Simulation summary

Within r²SCAN, a Ga atom (bonded to 5 O at 1.85 to 2.19 Å) in glassy InGaZnO4 (quenched structure 1, no defects) (remark: such values missed their lab check; a learned potential made the glass) is found to have a quadrupole coupling C_Q of ⁷¹Ga of -8.8 MHz and a field-gradient asymmetry η of 0.54.
Sb on Si's site in alpha-quartz SiO2 (P3221) (in its lowest form at each charge) was studied in DD-r²SCAN (remark: not checked against measurements), where its lowest principal value of the elastic dipole (positive if it expands the crystal) (charge +1, Fermi level at the valence band top) equals -2.0 eV, its middle principal value of the elastic dipole (positive if it expands the crystal) (charge +1, Fermi level at the valence band top) equals 1.5 eV and its highest principal value of the elastic dipole (positive if it expands the crystal) (charge +1, Fermi level at the valence band top) equals 2.5 eV.
The reaction O-H* + HfCpCl3 → O-Hf(C5H5)Cl2* + HCl (HfCpCl3 = trichloro(cyclopentadienyl)hafnium) on a-HfO2 (6.7 OH/nm²) (in-plane cell area 1.19 nm²) was studied in rev-vdW-DF2//r²SCAN+rVV10 (remark: not checked against measurements; one patch of a glass that a learned potential made), where its reaction energy (from the separated reactants to the separated products) equals -0.85 eV.
Within r²SCAN+rVV10, the reaction Ru(tmm)(CO)3 → Ru(tmm)(CO)2* + CO* (Ru(tmm)(CO)3 = tricarbonyl(trimethylenemethane)ruthenium) at a full inhibitor layer of trichloro(propyl)silane (bound by Si(nPr)Cl3 → SiC3H7Cl* + 2 Cl*; 1.3 per nm²), less one molecule per cell, on pristine Ru(0001) (in-plane cell area 1.57 nm²) (remark: the inhibitors move aside, over an unknown barrier) is found to have a Bader charge of the reacting C atom at the transition state of 0.78 e.